First-principles data

Calculations on a Si dangling bond (backed by three O) (charge +1; 3.3 Å into the amorphous SiO2 from the interface; nearest its centre are Si at 0.0 Å, O at 1.5 Å and O at 1.6 Å) in a stack of model structure 3 for the SiO<sub>2</sub>-on-Si(001) system with PBEsol on HSE06 geometries (remark: atoms' shifts narrowly missed their lab check; one small model of the interface) yield an initial-state Si 2p binding-energy shift caused by the defect (one atom 0.0 Å from the defect's centre) of 2.97 eV, an initial-state O 1s binding-energy shift caused by the defect (one atom 1.5 Å from the defect's centre) of 2.23 eV, an initial-state O 1s binding-energy shift caused by the defect (mean over 2 atoms 1.6 Å from the defect's centre) of 2.28 eV, an initial-state Si 2p binding-energy shift caused by the defect (one atom 3.0 Å from the defect's centre) of 1.15 eV, an initial-state Si 2p binding-energy shift caused by the defect (one atom 3.2 Å from the defect's centre, the lower in value of 2 sorts there) of 0.98 eV and an initial-state Si 2p binding-energy shift caused by the defect (one atom 3.2 Å from the defect's centre, the higher in value of 2 sorts there) of 1.16 eV.